Calculated properties

C on Si's site with added F near the interface of SiO2 on the polar faces of 4H-SiC, 3.2 Å into the 4H-SiC from interface 1, the Si face, (0001), of 4H-SiC against SiO2 by HSE06 (remark: one site in one model; its depth differs with its charge; not checked against measurements) => binding energy (positive if bound) relative to interstitial F 7.3 Å into the 4H-SiC (Fermi level at mid-gap of 4H-SiC) 1.32 eV, binding energy (positive if bound) relative to interstitial F 7.3 Å into the 4H-SiC (Fermi level at the CBM of 4H-SiC) 0.04 eV